{"formula": "Pt2PdSn6", "sg": "P-3m1", "case": "(10-10) surface, 15.7 Å film", "xc": "DFT-HSE06", "work function φ [eV]": 4.44}
{"formula": "Zr6SiSb2(10-10)", "sg": "P-62m", "case": "film thickness 6.5 Å", "xc": "r2SCAN+SOC", "work function φ [eV]": 3.68}
{"formula": "BaSrAu4", "case": "(100) film, about 7 Å thick ({11-20} on the underlying hexagonal axes), with Ag for the outermost Au", "xc": "DFT-r2SCAN", "work function φ [eV]": 3.23}
{"formula": "Hf3Zn2(101)", "sg": "P4/mmm", "case": "film thickness 9.5 Å", "xc": "DFT-r2SCAN", "work function φ [eV]": 4.03}
{"formula": "IrAu2Zn5(100)", "sg": "I4/mmm", "case": "film thickness 8.0 Å", "xc": "r2SCAN+SOC", "remark": "doubtful: the cells may differ in a second way, such as a distortion that only some of them made, so their differences needn't come from the stated change", "work function φ [eV]": 4.22}
{"formula": "pyrite PdN2", "sg": "Pa-3", "case": "(110) surface, 5.1 Å film", "xc": "HSE03", "remark": "doubtful", "work function φ [eV]": 4.88}
{"formula": "Hf2ZrC3", "sg": "I4/mmm", "case": "(110) surface, 9.3 Å film", "xc": "vdW-DF3-opt2", "work function φ [eV]": 4.25}
{"formula": "Ta2W3Mo4(11-20)", "sg": "P-3m1", "case": "film thickness 6.7 Å", "xc": "DFT-PBEsol", "work function φ [eV]": 4.80}